{"formula": "amorphous InGaZnO4 of low density (5.53 g/cm³)", "case": "Ga atom (bonded to 5 O at 1.85 to 2.14 Å), defect-free, quenched sample 3", "xc": "r2SCAN with semicore states", "remark": "such values missed their lab check; a learned potential made the glass", "⁷¹Ga quadrupolar coupling constant C_Q [MHz]": 10.9}